First-principles data

CuCoS2 (R-3m), (11-20) surface, 11.6 Å film; DFT-r2SCAN; mean distance to the nearest neighbour: 2.156 Å; distance between the film's outermost nuclei: 10.03 Å; shortest distance between two atoms: 2.127 Å
TaNb4Si3 (#140), (100) surface plane, thickness t = 10.0 Å; DFT-r2SCAN; mean distance to the nearest neighbour: 2.591 Å; distance between the film's outermost nuclei: 9.075 Å; shortest distance between two atoms: 2.540 Å
ordered Hg0.5Zn0.5S (#31), (110) surface plane, thickness t = 10.6 Å; DFT-HSE06; mean distance to the nearest neighbour: 2.329 Å; distance between the film's outermost nuclei: 9.957 Å; shortest distance between two atoms: 2.154 Å
La2AsBi (#166), (11-20) surface plane, thickness t = 8.9 Å; DFT-r2SCAN; mean distance to the nearest neighbour: 3.021 Å; distance between the film's outermost nuclei: 7.180 Å; shortest distance between two atoms: 2.938 Å